{"formula": "monoclinic ZrO2", "sg": "P21/c", "case": "Cl on O's site next to N on O's site, charge +1, spin 1/2, on the O site with 3 Zr at a mean 2.09 Å and the O site with 3 Zr at a mean 2.09 Å, about C1 symmetry, nucleus: Zr with 5 O at 2.04 to 2.24 Å, 1 N at 2.16 Å and 1 Cl at 2.63 Å, 2.16 Å from the atom with the most spin", "xc": "hybrid DFT (HSE06)", "remark": "this charge is never the stable one; the isotropic part is numerically unsure by about 3 MHz; the isotropic part lacks core polarization", "isotropic ⁹¹Zr HFCC [MHz]": 13.9}
{"formula": "ordered Hf0.5Zr0.5O2", "sg": "Pc", "case": "W–H complex (W_Hf–H_i), polar orthorhombic phase, Hf and Zr in alternate (001) planes, charge 0, spin 1/2, about C1 symmetry, nucleus: Zr with 7 O at 2.04 to 2.26 Å, 3.49 Å from the atom with the most spin", "xc": "hybrid DFT (HSE06)", "remark": "hardly checked against measurements for such a metal; the isotropic part is numerically unsure by about 3 MHz; the isotropic part lacks core polarization", "isotropic ⁹¹Zr HFCC [MHz]": -9.19}